DFT results

Compound & Symmetry & Case & Method & Remark & Result \\
\hline
Hf1 O6 Sn1 Zr1 & P3m1, No. 156 & - & DFT (PBEsol) & - & CBM effective mass 0.65 m0 \\
ordered Al$_{0.25}$Sc$_{0.5}$Ga$_{0.25}$N & C2/m & - & PET-OMAD-S (machine-learned potential) & - & compression modulus 226 GPa \\
SnPbSi6 & P-42m & - & SevenNet-l3i5 (machine-learned potential) & - & formation energy 0.26 eV atom⁻¹ \\
SiSn & Pm-3m & - & r2SCAN meta-GGA & doubtful: it includes the strain energy of another functional's geometry & formation energy 0.68 eV atom⁻¹ \\
Hf1 Nb1 O4 & I-4m2, No. 119 & - & DFT (PBEsol) & - & ρ 6.947 g/cc; nearest-neighbor distance averaged over all atoms 2.037 Å; lattice constant a 3.974 Å; mean Nb-site bond distance (CN = 6) 2.042 Å \\
AlBiSc$_2$O$_6$ & R3 & - & DFT (PBE) & - & volume 12.2 Å^3/atom \\
Sc$_2$Ge$_2$Te$_5$ & P-3m1 & -2% isotropic strain within the (0001) plane & r2SCAN+rVV10 & - & theoretical energy gap 0.51 eV \\
high tridymite (SiO$_2$) & - & uniaxial strain ε = -3% along [1-100] & Tersoff (force field) & - & strain energy E$_s$ 3.993 meV atom⁻¹; longitudinal stress in uniaxial tension (+) or compression (−) -2.345 GPa \\
Co$_5$CdO$_6$ & P3m1 & at p = 8 GPa & DFT (PBE) & doubtful & magnetization M 1.20 μB/atom \\
MoSiC$_2$ & P3m1 & uniaxial strain ε = +3% along [0001] & r2SCAN meta-GGA & - & min. optical phonon freq. at Γ (imag. as negative) 163.7 cm⁻¹ \\
ZrS$_2$ & - & nanosheet, in-plane ε$_{xx}$ = ε$_{yy}$ = -1.5% & HSE06@PBE & - & CBM depth below vacuum 5.48 eV \\
Au$_7$Cr$_{16}$Sc$_6$ & Fm-3m & - & DFT (PBE) & - & lattice constant a 12.63 Å \\
NiCoSi$_4$ & R-3m & +1% isotropic strain within the (0001) plane & vdW-DF-cx & - & volume 13.1 Å^3/atom \\
HgCd$_5$S$_6$ & P3m1 & +2.25% [0001]/[11-20] shear strain & GLLB-SC & - & harmonic average of the effective mass of holes over crystal directions 0.418 m0 \\
ordered In$_{0.5}$Ga$_{0.5}$Sb$_{0.5}$As$_{0.5}$ & Cm & - & r2SCAN+D3(BJ) & - & volume 28.2 Å^3/atom \\
Sb$_2$Te$_3$ & - & nanosheet, uniaxial ε = -1.6% along the shortest lattice translation & HSE06@PBE & - & theoretical lowest direct bandgap 1.211 eV \\